| crystal | space group | functional | bulk modulus [GPa] | expt. |
|---|---|---|---|---|
| Li<sub>13</sub>ScHf<sub>5</sub>N<sub>12</sub> | P31m, no. 157 | DFT-r2SCAN | 141 | - |
| Sr<sub>2</sub>Si<sub>3</sub>O<sub>8</sub> | P2<sub>1</sub>, no. 4 | DFT-r2SCAN | 65 | - |
| Hf<sub>2</sub>Ti<sub>6</sub>C<sub>3</sub>N<sub>4</sub> | P4<sub>3</sub>32, no. 212 | DFT-r2SCAN | 229 | - |
| Ca<sub>2</sub>Fe<sub>2</sub>O<sub>5</sub> | Pnma, no. 62 | r2SCAN+U | 138 | - |
| In<sub>2</sub>Te<sub>2</sub>Se | Imm2, no. 44 | r2SCAN+rVV10 | 25 | - |
| Ge<sub>3</sub>Te<sub>5</sub> | P-3m1, no. 164 | DFT-r2SCAN | 24 | - |
| BiZr<sub>2</sub>O<sub>2</sub> | I4/mmm, no. 139 | DFT-r2SCAN | 142 | - |
| Co<sub>6</sub>Ta<sub>2</sub>O<sub>9</sub>(TeO<sub>3</sub>)<sub>2</sub> | R32, no. 155 | r2SCAN+U+rVV10 | 67 | - |
| ThNF | R-3m, no. 166 | r2SCAN+rVV10 | 154 | - |
| YFe<sub>3</sub>Co<sub>2</sub> | P6/mmm, no. 191 | DFT-r2SCAN | 138 | - |
| Ba<sub>4</sub>Sc<sub>3</sub>TcO<sub>12</sub> | Cmmm, no. 65 | DFT-r2SCAN | 129 | - |
| Ta<sub>7</sub>WSi<sub>16</sub> | P222, no. 16 | DFT-r2SCAN | 179 | - |
| Nb2Se3S3 | P-1 | DFT-r2SCAN | 30 | - |
| hieratite (K<sub>2</sub>SiF<sub>6</sub>) | - | DFT-r2SCAN | 25 | - |
| RbMnN<sub>2</sub> | Cmce, no. 64 | DFT-r2SCAN | 44 | - |
| YAlHf2O7 | Cmcm | DFT-r2SCAN | 224 | - |
| Cu6Al19S32 | Cm | DFT-r2SCAN | 55 | - |
| tetragonal LiYF<sub>4</sub> | - | r2SCAN+rVV10 | 91 | bulk modulus = 81 GPa |
| Cu<sub>2</sub>Al<sub>2</sub>Te<sub>3</sub>Se | Pmn2<sub>1</sub>, no. 31 | r2SCAN+rVV10 | 62 | - |
| Th2Au2In | P4/mbm | DFT-r2SCAN | 103 | - |
| TaNbC | P3m1, no. 156 | DFT-r2SCAN | 252 | - |
| TlInS<sub>2</sub>-II | - | r2SCAN+rVV10 | 58 | - |
| AlSbO<sub>4</sub> | P2/c, no. 13 | DFT-r2SCAN | 223 | - |
| Ba<sub>35</sub>PtO<sub>36</sub> | Amm2, no. 38 | DFT-r2SCAN | 72 | - |